Simulation summary

At the VASP (PBEsol with hybrid band edges) level, AlN with 6% GaN, doped with 10^16.2 cm⁻³ Mg, grown at 1200 °C with anion share 1 shows an acceptor ionization energy EA of 1.18 eV.

At the RPBE level, the (100) monoclinic W₂As₃ surface in C2/m shows an energy of hydrogen adsorption with the revised Perdew–Burke–Ernzerhof (RPBE) functional of 0.21 eV, an energy of sulfur adsorption with the revised Perdew–Burke–Ernzerhof (RPBE) functional of -0.24 eV and a DFT-RPBE ΔΔE_ads(H − S) of 0.45 eV.

At the VASP (PBEsol) level, WS2, doped with 10^17.1 cm⁻³ Ta, grown at 600 °C with anion share 0.3 and 10^−3.5 bar of hydrogen, annealed at 425 °C (remark: hydrogen from H2 or its compound with the anion, whichever gives it the lower chemical potential) shows a log₁₀(p/cm⁻³) of 16.87 and a supersaturation expressed as a chemical potential difference of -1.26 eV.

According to DFT (r2SCAN), trigonal Rb₂Li₆Pd in P3̄m1 has a ΔEf of -0.05 eV atom⁻¹.

According to the study of a defect (r²SCAN+rVV10, against HSE06's band edges), the point defect P_S in monoclinic Cu₂Si₂S₅ in C2 has a defect formation enthalpy at mid-gap EF under the growth conditions most favourable to the defect of -0.06 eV.

At the r²SCAN+rVV10 level, monoclinic Si(BO₃)Cl in Cc shows a calculated density of 2.09 g/cc, an E_compound − E_competing phases of 35 meV/atom and a cohesive energy (E_coh) of 6.00 eV atom⁻¹.

According to DFT (r2SCAN), PrRh3B2 in P6/mmm has a ΔEf of -0.71 eV atom⁻¹.

At the band alignment in G0W0 (on r²SCAN's bands) level, the (110) tetragonal MgZnSnSe₄ surface in I4̄ shows a G₀W₀ ionization energy (IE) of the lowest-energy facet of 7.30 eV and an electron affinity χ at the G_0W_0 level of 4.95 eV.